First-principles data

Crystal; Case; Functional; Remark; Result
gaseous B(OiPr)2; name: diisopropoxoboron; binary-encounter-Bethe (BEB) theory on Hartree-Fock orbitals with an ωB97M-V threshold; this method missed its lab check; peak total electron-impact ionization cross section 19.9 Å²
gaseous HNEt2; name: diethylamine; binary-encounter-Bethe (BEB) theory on G0W0 levels//ωB97X-D3(BJ); this method missed its lab check; peak total electron-impact ionization cross section 14.6 Å²
gaseous BOCl2; name: dichlorooxoboron; binary-encounter-Bethe (BEB) theory on Hartree-Fock orbitals with an ωB97M-V threshold; "this method missed its lab check; its ionization threshold is unsure"; peak total electron-impact ionization cross section 8.31 Å²
gaseous AlH(NH2); name: amidohydridoaluminium; binary-encounter-Bethe (BEB) theory on G0W0 levels//ωB97X-D3(BJ); this method missed its lab check; peak total electron-impact ionization cross section 6.84 Å²
gaseous Al(SH)2; name: bis(sulfanyl)aluminium; binary-encounter-Bethe (BEB) theory on G0W0 levels//ωB97X-D3(BJ); this method missed its lab check; peak total electron-impact ionization cross section 12.2 Å²
gaseous MoFCl2; name: dichlorofluoromolybdenum; binary-encounter-Bethe (BEB) theory on G0W0 levels//ωB97X-D3(BJ); not checked against measurements; "peak total electron-impact ionization cross section 12.7 Å²; electron energy at the peak of the ionization cross section 76 eV"
gaseous Ge(NMe2)3; name: tris(dimethylamido)germanium; binary-encounter-Bethe (BEB) theory on G0W0 levels//ωB97X-D3(BJ); this method missed its lab check; peak total electron-impact ionization cross section 30.5 Å²
gaseous GeF2Br; name: bromodifluorogermyl radical; binary-encounter-Bethe (BEB) theory on G0W0 levels//ωB97X-D3(BJ); this method missed its lab check; peak total electron-impact ionization cross section 8.98 Å²
gaseous norbornadiene; name: bicyclo[2.2.1]hepta-2,5-diene; binary-encounter-Bethe (BEB) theory on G0W0 levels//ωB97X-D3(BJ); this method missed its lab check; peak total electron-impact ionization cross section 17.5 Å²
gaseous Ni(CO)2(PMe3); name: dicarbonyl(trimethylphosphine)nickel; binary-encounter-Bethe (BEB) theory on G0W0 levels//ωB97X-D3(BJ); not checked against measurements; "peak total electron-impact ionization cross section 23.8 Å²; electron energy at the peak of the ionization cross section 85 eV"
gaseous Zn(acac)2; name: bis(acetylacetonato)zinc; binary-encounter-Bethe (BEB) theory on Hartree-Fock orbitals with an ωB97M-V threshold; this method missed its lab check; peak total electron-impact ionization cross section 29.2 Å²
gaseous PdMe; name: methylpalladium; binary-encounter-Bethe (BEB) theory on G0W0 levels//ωB97X-D3(BJ); not checked against measurements; "peak total electron-impact ionization cross section 11.1 Å²; electron energy at the peak of the ionization cross section 72 eV"
gaseous AlF(NH2)2; name: diamidofluoroaluminium; binary-encounter-Bethe (BEB) theory on Hartree-Fock orbitals with an ωB97M-V threshold; this method missed its lab check; peak total electron-impact ionization cross section 8.32 Å²
gaseous AsOBr; name: bromooxoarsenic; binary-encounter-Bethe (BEB) theory on Hartree-Fock orbitals with an ωB97M-V threshold; this method missed its lab check; peak total electron-impact ionization cross section 8.36 Å²
gaseous LuH2; name: lutetium dihydride; binary-encounter-Bethe (BEB) theory on G0W0 levels//ωB97X-D3(BJ); not checked against measurements; "peak total electron-impact ionization cross section 6.46 Å²; electron energy at the peak of the ionization cross section 63 eV"
gaseous ZnF(acac); name: (acetylacetonato)fluorozinc; binary-encounter-Bethe (BEB) theory on Hartree-Fock orbitals with an ωB97M-V threshold; this method missed its lab check; peak total electron-impact ionization cross section 16.0 Å²